First-principles data

| formula | system | functional | remark | reaction energy of filling the O vacancy (negative if favourable) (from ½F2, charge 0 when empty and +1 when filled, Fermi level at the conduction band minimum) [eV] | reaction energy of filling the O vacancy (negative if favourable) (from ½F2, charge +2 when empty and +1 when filled, Fermi level at the conduction band minimum) [eV] |
|---|---|---|---|---|---|
| fluorine incorporated in place of oxygen in an amorphous InGaZnO4 network quenched at 270 kelvin per picosecond | site average | r²SCAN | a learned potential made the glass; not checked against measurements; the sites that gave a value needn't be typical | -4.76 | -4.44 |